Simulation summary

r2SCAN meta-GGA gives K4Pt3Ge5 (space group R3) (spin-paired calculation) a D_calc of 5.91 g/cc, a cohesive energy per atom of 3.70 eV/atom and a density of states at the Fermi energy of 0.31 per eV per atom.
a test of r2SCAN+rVV10's magnetic order (no splitting calculated) gives Cu(OH)F (copper hydroxyfluoride) (space group P212121) a HSE06 mean altermagnetic band splitting of 0.000 eV.
r2SCAN+U predicts that Ba3Ni2NbO9 (space group R3m) has an average volume per atom of 13.8 Å³ per atom.
DFT (PBE) predicts that VMnNi2Sb2 (space group P-4m2) has a maximum magnetic moment on an individual atom of 3.74 μ_B, a saturation magnetization of 0.68 T, a spin polarization ratio at the Fermi energy (absolute value) of 98 % and an E(lowest non-FM order) − E(FM) of 77 meV per magnetic atom.